Formula; Symmetry; Case; Functional; Remark; Result; experiment
InPO4; I-4; on the lattice of GaPO4; B1WC; -; computed energy gap 5.2 eV; unstrained InPO4 (orthorhombic, Cmcm): band gap 4.5 eV
3R-molybdenum disulfide; -; applied [1-100]–[0001] shear of +3.6%; rVV10; -; wavenumber of the lowest-lying optical phonon at the Brillouin zone centre (negative if imaginary) 268.0 cm⁻¹; -
magnesium oxide; P6_3/m, hexagonal; -; DFT (r2SCAN); -; "volumetric mass density 2.353 g/cc; mean nearest-neighbor separation 1.924 Å; lattice parameter a 7.645 Å; c-axis lattice parameter 3.371 Å; average Mg-site bond length (4 nearest neighbors) 1.974 Å"; MgO (magnesia, Fm-3m): density 3.58 g/cm³
YMnSi; P4/nmm, tetragonal; -; SevenNet-l3i5 (machine-learned potential); without LO-TO splitting; highest-frequency Γ mode without LO–TO splitting 356 cm⁻¹; -
Rb4HIBr2; P2/m, monoclinic; -; N12-SX; -; volume 42 A^3/atom; -
BaGa3Al4; P4/mmm; -; DFT (r2SCAN); -; volume 21 A^3/atom; -
Ag2AsGaO4; P-3m1; -; DFT (r2SCAN); -; computed lowest direct bandgap 1.680 eV; -
TaSi3C4; R3m, rhombohedral; -; DFT-PBEsol; doubtful: the cell is unstable against strain in DFT; "elastic stiffness c11 418.9 GPa; elastic stiffness c12 132.0 GPa; elastic stiffness c13 93.55 GPa; elastic stiffness c33 462.9 GPa; elastic stiffness c44 -99.60 GPa"; -